Computed values

[TASK] Au3Li3HF5 (Cm, #8) (remark: doubtful): hole effective mass m_h* harmonically averaged over directions = 2.506 mₑ
[MS0] Ca6Te2Se3 (C2/m): hole effective mass m_h* harmonically averaged over directions = 1.796 mₑ
[PBEsol] cesium yttrium selenide CsYSe2 (R3m, #160) (remark: doubtful): hole effective mass m_h* harmonically averaged over directions = 0.502 mₑ
[HSE06] ThCdK2TeS3 (Pm, #6): hole effective mass m_h* harmonically averaged over directions = 0.539 mₑ
[r²SCAN+D3(BJ)] Zr2HfSeS5 (Cm, #8): hole effective mass m_h* harmonically averaged over directions = 0.759 mₑ, highest Gamma-point phonon wavenumber of the calculated cell = 321.0 cm⁻¹, ΔE_mix vs. P-31m HfZr2Se6 and P-31m HfZr2S6 = 1.242 meV per atom
[LDA] NaAsS2 (Cc, #9) (remark: doubtful): hole effective mass m_h* harmonically averaged over directions = 0.656 mₑ
[TASK] Al7P2As3Sb2 (R3m, #160): hole effective mass m_h* harmonically averaged over directions = 0.312 mₑ
[PBEsol] magnesium cadmium tin phosphide MgCdSn2P4 (I-4, #82): hole effective mass m_h* harmonically averaged over directions = 0.201 mₑ, G_VRH = 27.72 GPa, E_VRH = 72.47 GPa, highest Gamma-point phonon wavenumber of the calculated cell = 359.9 cm⁻¹, ΔE_mix vs. I-42d CdSnP2 and I-42d MgSnP2 = -0.549 meV per atom, Poisson's ratio ν_H in the Hill approximation = 0.307